low-density a-InGaZnO4 model with ρ = 4.75 g·cm⁻³, O atom (bonded to 1 In, 1 Ga and 1 Zn at 1.85 to 2.04 Å), defect-free, quenched sample 6 / LAK on r2SCAN geometries (remark: such values missed their lab check; a learned potential made the glass) / oxygen-17 quadrupolar coupling C_Q: 4.90 MHz